DFT results

## Hf2Se3 in P21/m, (110) surface, 12.7 Å film
r2SCAN meta-GGA results
remark: doubtful: the cell's symmetry or starting geometry may have kept it from a lower structure
surface energy γ: 1.32 J m⁻²